DFT results

HSE06 predicts that InAlS3 (Cmc21, no. 36) has a clamped-ion dielectric permittivity ε(∞) of 5.29, an index of refraction of 2.30, a n_max − n_min of 0.228, a sub-bandgap reflectance of 0.155 and an αe of 15.6 Å³ per formula unit.
r2SCAN predicts that Na3OsH7 (P42/mnm) has a spin-orbit-corrected cohesive energy E_coh of 2.84 eV per atom.